Calculations on Ta2NbW2C5 [R-3m] with DFT (PBE) yield a V/N of 11.0 Å^3/atom.